DFT results

Formula, Space group, System, Theory, Remark, Result
Ca5Mg, P-6m2, "neutral hydrogen interstitial (H_i), 24-atom cell, Mg-rich", hybrid DFT (HSE06), doubtful: it includes the strain energy of another functional's geometry, formation energy E_f -0.84 eV
CaAu3Sn3, P2_1/m, -, rMS-RPBEl, doubtful: it includes the strain energy of another functional's geometry, formation energy from the elements -0.41 eV per atom
CaCuAs, I4_1md, -, MACE-MPA-0 (machine-learned potential), -, arithmetic mean of the Voigt and Reuss shear moduli 33.42 GPa; aggregate Young's modulus Y (VRH) 85.42 GPa; elastic stiffness c11 108.9 GPa; elastic stiffness c12 30.29 GPa; elastic stiffness c13 41.69 GPa; elastic stiffness c33 138.8 GPa
CsRbO2Cl(010) slab, Cm, 9.7 Å film, mBEEF, -, theoretical E_g 0.00 eV
Na2MnGeO4, Pc, "copper-on-manganese substitution (CuMn), 1 in 4", DFT-PBEsol, -, net spin magnetic moment per cell 14 Bohr magnetons; highest spin moment of any atom 3.904 Bohr magnetons
Sc2FeSi2, C2/m, -, hybrid DFT (HSE06), -, density of electronic states g(E) within roughly 0.2 eV on either side of the Fermi level 0.358 states/eV per atom
Ti2Sn3S6Se4, P3m1, "As substituting for Se (site 1 of 4), 1 in 12", PET-OMat-S+D3(BJ) (machine-learned potential), -, substitution energy 1.38 eV
Pt3AgCu4, Pmm2, -, DFT (r2SCAN), -, B_0 186 GPa